{"compound": "the first transition state in the aqueous cleavage of the Si-O bond of Si(OH)3-OSi(OH)2F (a cluster model of SiO2) by HF with H3O⁺", "system": "3 further explicit waters, etchant at 1 mol/L, its parts already together, associative path; at this point: Si-F forms and 2 H transfers", "method": "B3LYP-D4/C-PCM", "interatomic distance r(Si-O) for the bond to the departing group [Å]": 1.629, "imaginary frequency (absolute value) [cm-1]": 221, "forming Si–F bond distance [Å]": 2.190, "entering group–reaction centre–leaving group angle [°]": 83}